DFT results

At the r2SCAN+rVV10 level, a superlattice built from repeated rutile TiO2/SiO2 (110) bilayers (1 and 1 cation planes in turn, stress-free, space group Pmm2) (remark: not checked against measurements) shows a share of O in the valence band edge of 0.99, a share of Ti in the conduction band edge of 0.79, a share of O in the conduction band edge of 0.16 and a share of Si in the conduction band edge of 0.05.
According to HSE06 on r2SCAN geometries, a Zn atom (neighbours O at 1.85, 1.89 and 1.92 Å; nearest metal Zn at 2.77 Å; 2.44 Å from the defect) at an O vacancy (charge +2; the missing O was bonded to 1 In and 3 Zn; nearest metals Zn at 2.4 Å, Zn at 2.4 Å, Zn at 2.4 Å, In at 2.6 Å and Zn at 3.1 Å) in a-In–Ga–Zn–O with cation ratio In:Ga:Zn = 1:1:4 (remark: such values missed their lab check; a learned potential made the glass; includes a lasting rearrangement of the glass) has a quadrupole coupling C_Q of ⁶⁷Zn of 55.6 MHz and a field-gradient asymmetry η of 0.41.